Computed values

Within HSEsol, trigonal sodium iridium sulfide NaIrS$_2$(10-10) surface [P-3m1, trigonal] (6.3 Å thick layer) (remark: doubtful: it includes the strain energy of another functional's geometry) is found to have a surface energy σ of 1.04 J/m^2.
Within MACE-MPA-0 (machine-learned potential), the (100) surface of Ta8Pd [I4/mmm] (4.8 Å film) is found to have a surface energy σ of 2.82 J/m^2.
tetragonal intermetallic Ta$_4$Rh$_5$In(1 1 0) surface [P4/mmm, tetragonal] (8.1 Å thick layer) was studied in MACE-MPA-0 (machine-learned potential), where its surface energy σ equals 2.07 J/m^2.
monoclinic magnesium tungsten oxide Mg$_3$WO$_6$(0 0 1) surface [P2$_1$/c, monoclinic] (11.3 Å thick layer) was studied in r2SCAN, where its surface energy σ equals 1.32 J/m^2.
orthorhombic Al$_2$BAs$_3$(0 1 0) surface [Imm2, orthorhombic] (11.4 Å thick layer) was studied in HSE06, where its surface energy σ equals 1.04 J/m^2.
cubic intermetallic HfCoNiGa(1 1 0) surface [F-43m, cubic] (4.2 Å thick layer) was studied in HSE06 (remark: doubtful: it includes the strain energy of another functional's geometry), where its surface energy σ equals 2.08 J/m^2.
Within vdW-DF-cx, tetragonal intermetallic CaCu$_4$Zn$_4$(1 0 0) surface [I4/m, tetragonal] (8.2 Å thick layer) (remark: doubtful: it includes the strain energy of another functional's geometry) is found to have a surface energy σ of 1.05 J/m^2.
tetragonal intermetallic BaCa$_2$Mg(1 1 0) surface [P4/mmm, tetragonal] (11.1 Å thick layer) was studied in PBEsol, where its surface energy σ equals 0.46 J/m^2.
tetragonal manganese silicide Mn$_3$Si$_4$(1 0 1) surface [I4/mmm, tetragonal] (8.5 Å thick layer) was studied in MACE-MPA-0 (machine-learned potential), where its surface energy σ equals 1.95 J/m^2.
monoclinic intermetallic FeIr$_2$(1 0 0) surface [C2/m, monoclinic] (9.3 Å thick layer) was studied in HSE06 (remark: not the ground state; doubtful: it includes the strain energy of another functional's geometry), where its surface energy σ equals 2.83 J/m^2.
orthorhombic scandium copper tin sulfide ScCuSnS$_3$(1 1 0) surface [Cmc2$_1$, orthorhombic] (7.2 Å thick layer) was studied in PBEsol, where its surface energy σ equals 0.51 J/m^2.
Within HSE06, the (10-10) surface of Sr6ZnBi2 [P-62m] (22.9 Å film) (remark: doubtful: it includes the strain energy of another functional's geometry) is found to have a surface energy σ of 0.38 J/m^2.
Within SOGGA, monoclinic titanium ruthenium oxide TiRuO$_3$(1 0 0) surface [P2$_1$/m, monoclinic] (10.4 Å thick layer) (remark: doubtful: it includes the strain energy of another functional's geometry) is found to have a surface energy σ of 1.26 J/m^2.
The (100) surface of USiS [P4/nmm] (5.6 Å film) was studied in SevenNet-0 (machine-learned potential), where its surface energy σ equals 1.23 J/m^2.
rhombohedral scandium sulfide Sc$_3$S$_2$(0001) surface [R-3c, rhombohedral] (5.8 Å thick layer) was studied in HSE06 (remark: doubtful: it includes the strain energy of another functional's geometry), where its surface energy σ equals 1.18 J/m^2.
The (001) surface of CaNiIn2 [Cmcm] (15.0 Å film) was studied in PBEsol, where its surface energy σ equals 1.23 J/m^2.
rhombohedral zirconium niobium nitride Zr$_3$NbN$_4$(11-20) surface [R-3m, rhombohedral] (8.0 Å thick layer) was studied in r2SCAN, where its surface energy σ equals 2.73 J/m^2.
Within r2SCAN, monoclinic rubidium sodium iodide RbNa$_4$I$_5$(0 1 0) surface [C2/m, monoclinic] (4.6 Å thick layer) is found to have a surface energy σ of 0.17 J/m^2.
orthorhombic intermetallic Sr$_2$Au(0 0 1) surface [Pnnm, orthorhombic] (11.2 Å thick layer) was studied in PBEsol, where its surface energy σ equals 0.56 J/m^2.
Within r2SCAN+SOC, rhombohedral intermetallic SrAu$_2$Cu(10-10) surface [R-3m, rhombohedral] (10.2 Å thick layer) (remark: doubtful: it includes the strain energy of another functional's geometry) is found to have a surface energy σ of 1.01 J/m^2.
orthorhombic GaAlAsSb(1 1 0) surface [Pmc2$_1$, orthorhombic] (14.4 Å thick layer) was studied in PET-OMat-S (machine-learned potential), where its surface energy σ equals 0.44 J/m^2.
Within TM, tetragonal intermetallic MoMn$_2$Ga(1 1 0) surface [P4/mmm, tetragonal] (4.2 Å thick layer) (remark: doubtful: it includes the strain energy of another functional's geometry) is found to have a surface energy σ of 2.13 J/m^2.
Within PBEsol+D3(BJ), trigonal cesium calcium cadmium iodide Cs$_2$CaCdI$_6$(10-10) surface [P-3m1, trigonal] (21.4 Å thick layer) (remark: doubtful: it includes the strain energy of another functional's geometry) is found to have a surface energy σ of 0.16 J/m^2.
Within LDA, orthorhombic intermetallic AuAl(1 0 0) surface [Pnma, orthorhombic] (12.4 Å thick layer) (remark: doubtful: it includes the strain energy of another functional's geometry) is found to have a surface energy σ of 1.42 J/m^2.